DFT (PBEsol) gives ordered InP₀.₅Sb₀.₅ in P4/mmm, No. 123 an energy of formation of 0.09 eV/atom. PBE+D3(BJ) predicts that InGaSe2 in P-6m2 has an energy of formation of -0.50 eV/atom. MACE-MPA-0 (machine-learned potential) gives Ta₂LiCsO₆ in Fm3̄m, No. 225 an energy of formation of -2.60 eV/atom. PET-OMat-S (machine-learned potential) gives RhLaGe₃ in I4mm, No. 107 an energy of formation of -0.76 eV/atom.